Computed values

* first saddle point on the aqueous pathway for Si-Si bond cleavage in Si(OH)₃-Si(SiH₃)₃ (Si cluster model) by H₂O, 3 further explicit waters, in pure water, associative path; at this point: Si-O forms: ωB97M-V/SMD//B3LYP-D4 Wiberg bond index (WBI) for the Si-Si bond to the departing group 0.87, central Si atomic charge (IAO) 1.55 e, IAO partial charge of the leaving silicon atom -0.25 e, Wiberg bond order of the Si–O bond being formed 0.21
* the second transition state in the aqueous cleavage of the Si-Si bond of SiH2-SiH2 in the ring SiH2(SiH2)4 (a cluster model of amorphous silicon) by OH⁻, 3 further explicit waters, etchant at 1 mol/L, associative path; at this point: Si-Si breaks: ωB97M-V/SMD//B3LYP-D4 Wiberg bond index (WBI) for the Si-Si bond to the departing group 0.74, central Si atomic charge (IAO) 0.60 e, IAO partial charge of the leaving silicon atom 0.01 e
* TS2 for the aqueous H₂O₂ oxidation of the Si-Si bond in the Si(OH)₃-SiH₂F silicon cluster, 3 further explicit waters, etchant at 1 mol/L, multistep oxidation; at this point: 2 Si-O bonds form, Si-Si breaks, O-O breaks and H transfer: ωB97M-V/SMD//B3LYP-D4 Wiberg bond index (WBI) for the Si-Si bond to the departing group 0.70, central Si atomic charge (IAO) 1.49 e, IAO partial charge of the leaving silicon atom 0.95 e, Wiberg bond order of the Si–O bond being formed 0.17
* second transition state in the aqueous oxidation of the Si-Si bond of SiF2-Si on an edge of a ten-atom cage cut from silicon and capped with H, as on a (100) face (a cluster model of silicon) by H2O2 with F⁻, 3 further explicit waters, etchant at 1 mol/L, its parts already together, multistep oxidation; at this point: 2 Si-O bonds form, Si-Si breaks, O-O breaks and 3 H transfers: ωB97M-V/SMD//B3LYP-D4 Wiberg bond index (WBI) for the Si-Si bond to the departing group 0.61, central Si atomic charge (IAO) 1.42 e, IAO partial charge of the leaving silicon atom -0.06 e, Wiberg bond order of the Si–O bond being formed 0.41